Q: What does PET-OMAD-S+D3(BJ) (machine-learned potential) give for ZrSSe [P3m1]?
A: The C44 is 21.77 GPa.

Task: estimate the PET-OMat-S (machine-learned potential) result for Nb2AlC MAX phase [P63/mmc] (+2% biaxial strain in the (11-20) plane).
Answer: volume per atom 15 Å³ per atom